{"formula": "tetragonal Ti2NbAu", "sg": "P4/mmm", "xc": "r²SCAN", "average volume of titanium atoms by Bader partitioning [Å^3]": 11.2, "average volume of niobium atoms by Bader partitioning [Å^3]": 19.8, "average volume of gold atoms by Bader partitioning [Å^3]": 24.7}